Simulation summary

We ran r2SCAN on an In atom (bonded to 5 O at 2.01 to 2.48 Å) in non-crystalline InGaZnO4 (melt-quench model no. 4, without defects) (remark: such values missed their lab check, which had only other elements; a learned potential made the glass) and found that its C_Q(¹¹⁵In) is 252 MHz and its EFG asymmetry parameter η is 0.31.